{"formula": "AgIn3Sb3", "sg": "I4mm", "case": "at 6 GPa", "xc": "r2SCAN meta-GGA", "average DOS within approximately ±0.2 eV of the Fermi level [states/eV per atom]": 0.460}
{"formula": "MgY3Rh3Zn2", "sg": "Amm2, #38", "xc": "DFT (PBEsol)", "average DOS within approximately ±0.2 eV of the Fermi level [states/eV per atom]": 0.531}
{"formula": "BeAl2P2", "sg": "P63/mmc, #194", "xc": "DFT (PBEsol)", "remark": "without LO-TO splitting", "top zone-centre optical mode [cm^-1]": 464}
{"formula": "TaNbCo2Ag4", "sg": "P-4m2, #115", "xc": "DFT (PBEsol)", "average DOS within approximately ±0.2 eV of the Fermi level [states/eV per atom]": 0.986}
{"formula": "CoAl4Ni2Cu", "sg": "P4mm, #99", "xc": "DFT (PBEsol)", "calculated band gap Eg [eV]": 0.0}
{"formula": "GeSe3", "sg": "P21/m, #11", "xc": "HSE06 hybrid DFT", "calculated band gap Eg [eV]": 0.2, "lab value": "GeSe3 (amorphous): optical gap 2.12 eV (film, evaporated, annealed at 250 C, Tauc plot)"}
{"formula": "YSiGe", "sg": "P63/mmc, #194", "xc": "r2SCAN+SOC", "calculated band gap Eg [eV]": 0.0}
{"formula": "Cd3GeS3Te", "sg": "Amm2", "case": "-1.5% biaxial strain in the (001) plane", "xc": "HSE06 hybrid DFT", "maximum distance from Te to its first-shell neighbors [Å]": 2.863, "lattice strain Δd/d0 of the (001) planes [%]": 2.664}
{"formula": "antimony trisulfide (Sb2S3)", "sg": "R-3c, #167", "case": "P = 1.5 GPa", "xc": "HSE06 hybrid DFT", "change in cell volume [%]": -9.865}
{"formula": "C6H12N2S4", "sg": "P-1, #2", "case": "P = 1 GPa", "xc": "DFT-LDA", "remark": "doubtful", "hole effective mass (harmonic mean over directions) [m_0]": 1.881}
{"formula": "InCuFe2S4", "sg": "I-42m, #121", "xc": "vdW-DF2", "magnetic moment [μB/atom]": 0.0}
{"formula": "Cs2PdNiH6", "sg": "P-3m1, #164", "xc": "DFT (PBEsol)", "single-crystal elastic constant C44 [GPa]": 4.83, "ν (Hill average)": 0.299, "polycrystalline longitudinal sound velocity [km/s]": 3.075, "vt (polycrystal) [km/s]": 1.646, "Debye temperature from elastic constants [K]": 216.0}